DFT results

We ran RPBE on ZrS (P4/nmm) and found that its DOS near EF (about ±0.2 eV) is 0.635 states/eV per atom.
When TiPdGe (P-62m, No. 189) is calculated with DFT-PBEsol, the DOS near EF (about ±0.2 eV) is 0.487 states/eV per atom.
We ran DFT-PBEsol on a MoRu3(0001) slab (P63/mmc, No. 194) (4.3 Å thick) and found that its DOS near EF (about ±0.2 eV) is 1.132 states/eV per atom.
When a LaCoAl4(001) slab (Pmma, No. 51) (20.8 Å thick) is calculated with DFT-PBE, the DOS near EF (about ±0.2 eV) is 0.344 states/eV per atom.
When a Ti2CuAl(110) slab (Pmmm, No. 47) (6.9 Å thick) is calculated with DFT (LDA), the DOS near EF (about ±0.2 eV) is 1.184 states/eV per atom.
We ran PBE+D3(BJ) on a nanosheet of Janus PtSSe (P3m1, No. 156) (3 layers thick) (remark: doubtful) and found that its DOS near EF (about ±0.2 eV) is 0.152 states/eV per atom.
When the (001) surface of HfTi4N5 (I4/m) (6.5 Å film) is calculated with DFT-PBEsol, the DOS near EF (about ±0.2 eV) is 0.446 states/eV per atom.
We ran optB88-vdW on a sheet of HfTeS2 (P21/m) (1 layer) (remark: doubtful) and found that its DOS near EF (about ±0.2 eV) is 0.116 states/eV per atom.
When a nanosheet of TiS2 (titanium disulfide) (P-3m1, No. 164) (2 layers thick) is calculated with DFT-PBE (remark: doubtful), the DOS near EF (about ±0.2 eV) is 0.138 states/eV per atom.
When a TaRuN(100) slab (P4/nmm, No. 129) (7.6 Å thick) is calculated with DFT-PBE, the DOS near EF (about ±0.2 eV) is 0.508 states/eV per atom.
When the (10-10) surface of ZrN (P63/mmc) (5.5 Å film) is calculated with DFT-PBEsol, the DOS near EF (about ±0.2 eV) is 0.436 states/eV per atom.
When MoReS4 (Cm) is calculated with vdW-DF-cx, the DOS near EF (about ±0.2 eV) is 0.440 states/eV per atom.
We ran WC on an IrGe(010) slab (Pnma, No. 62) (5.3 Å thick) and found that its DOS near EF (about ±0.2 eV) is 0.453 states/eV per atom.
When a TiMg(110) slab (Pm-3m, No. 221) (9.4 Å thick) is calculated with DFT-PBEsol, the DOS near EF (about ±0.2 eV) is 1.385 states/eV per atom.
We ran DFT-PBEsol on the (001) surface of FeB-type TiSi (Pnma) (5.0 Å film) and found that its DOS near EF (about ±0.2 eV) is 1.262 states/eV per atom.
We ran DFT-r2SCAN on a FePd2Ni4(100) slab (C2/m, No. 12) (8.5 Å thick) and found that its DOS near EF (about ±0.2 eV) is 0.957 states/eV per atom, its near-EF spin polarization is -70.77 % and its maximum local spin moment is 3.219 μ_B.